Calculated properties

1. SnSe (tin monoselenide), two-dimensional (2D) nanosheet, fixed GeSe cell: LDA calculated smallest direct gap 1.094 eV
2. SnCdO2 in P21/m, on the lattice of SnZnO2: LDA (remark: doubtful: the gap is so narrow that the bands may be crossed or inverted) calculated smallest direct gap 1.003 eV
3. orthorhombic barium lead titanium oxide (BaPbTi2O6) in Pmm2, no. 25, -1.5% equibiaxial strain in (001): GGA-PBEsol calculated smallest direct gap 2.316 eV
4. orthorhombic NaGaO2 (sodium gallate) in Pna21, no. 33: HSE06@PBE calculated smallest direct gap 4.636 eV
5. Al3PAs2 in P3m1: HSE06@PBE calculated smallest direct gap 2.908 eV
6. tetragonal TlGaSe2 (thallium gallium diselenide) in I4/mcm, no. 140: LDA (VWN) (remark: doubtful: the gap is so narrow that the bands may be crossed or inverted) calculated smallest direct gap 0.082 eV
7. Nb2O5 in Pmmn, -2% uniaxial strain along [001]: GGA-PBE calculated smallest direct gap 2.660 eV; vs experiment: unstrained Nb2O5 (orthorhombic, Pbam): band gap = 3.5 eV
8. rhombohedral Tl3SbTe3 in R3m, no. 160: GW (G0W0@PBE) calculated smallest direct gap 0.999 eV
9. triclinic PdPtS4O10 in P-1, no. 2: LDA calculated smallest direct gap 0.368 eV
10. Cs2Pb2Cl5Br in Cmmm: LDA calculated smallest direct gap 1.831 eV
11. rhombohedral aluminum indium oxide (AlInO3) in R3c, no. 161: GW (G0W0@PBE) calculated smallest direct gap 4.399 eV
12. trigonal indium gallium arsenide (In5GaAs6) in P31m, no. 157: r²SCAN calculated smallest direct gap 0.191 eV
13. tetragonal BaBiO2Br in I4mm, no. 107: HSE06 calculated smallest direct gap 3.523 eV
14. rhombohedral Zn2SSe in R3m, no. 160: GGA-PBEsol calculated smallest direct gap 1.416 eV
15. tetragonal barium titanium tin oxide (Ba2TiSnO6) in P4/mmm, no. 123: HSE06 calculated smallest direct gap 3.538 eV
16. Pb3ZrO5 in I4/mcm: GGA-PBEsol calculated smallest direct gap 1.630 eV